InAg$_2$Sr$_2$ (100) surface [C2/c], 20.5 Å thin film | r²SCAN | electronic density of states near the Fermi level (within about 0.2 eV) 0.554 states/eV per atom
OsScGe [P$\bar{6}$2m] | r2SCAN+SOC | electronic density of states near the Fermi level (within about 0.2 eV) 0.236 states/eV per atom
BaPdGe3, (100) film, about 9 Å thick, with Rh for the outermost Pd | HSEsol | electronic density of states near the Fermi level (within about 0.2 eV) 0.501 states/eV per atom
SnNbY (100) surface [P4/nmm], 10.4 Å thin film | HSE (remark: doubtful) | electronic density of states near the Fermi level (within about 0.2 eV) 0.428 states/eV per atom
CuS$_2$ (10$\bar{1}$0) surface [R$\bar{3}$m], 8.4 Å thin film | vdW-DF-C09 (remark: doubtful: the cells may differ in a second way, such as a distortion that only some of them made, so their differences needn't come from the stated change) | electronic density of states near the Fermi level (within about 0.2 eV) 0.355 states/eV per atom
ZnNi$_2$La$_2$ [Immm] | r²SCAN | electronic density of states near the Fermi level (within about 0.2 eV) 0.765 states/eV per atom
MnFeAs [F-43m], (110) surface, 9.6 Å film | MS-PBEl (remark: doubtful) | electronic density of states near the Fermi level (within about 0.2 eV) 0.567 states/eV per atom | spin polarization near E$_F$ 84.98 % | maximum site-projected spin moment 3.482 μB
Mo$_2$Ti$_2$N$_3$ (100) surface [I4/mmm], 10.5 Å thin film | HSE | electronic density of states near the Fermi level (within about 0.2 eV) 0.390 states/eV per atom
Ti4C2SSe [P-6m2], (11-20) surface, 6.4 Å film | r2SCAN+D3(BJ)-ATM | electronic density of states near the Fermi level (within about 0.2 eV) 0.545 states/eV per atom
ScPd4Au [Cmmm], (100) surface, 6.0 Å film | GGA-PBEsol | electronic density of states near the Fermi level (within about 0.2 eV) 0.514 states/eV per atom
NiSn [P63/mmc], (10-10) surface, 13.6 Å film | r2SCAN+rVV10 | electronic density of states near the Fermi level (within about 0.2 eV) 0.531 states/eV per atom
Hf2N [Pnnm], (001) surface, 9.6 Å film | r2SCAN+D3(BJ)-ATM | electronic density of states near the Fermi level (within about 0.2 eV) 0.587 states/eV per atom